We ran r2SCAN on La6Ir3Au2 [C2/m] and found that its Au-site Vzz is 2.41 ×10²¹ V/m², its asymmetry parameter of the electric field gradient at Au is 0.45, its absolute value of the nuclear quadrupole coupling constant of gold is 31.8 MHz and its highest NQR transition frequency for Au is 16.5 MHz.

When a Nb-on-Zn antisite defect (Nb_Zn) in trigonal Ba₃ZnNb₂O₉ [P3̄m1] is calculated with r²SCAN with HSE06 band edges (remark: further charges may be stable), the number of unpaired spins in charge state +2 is 1.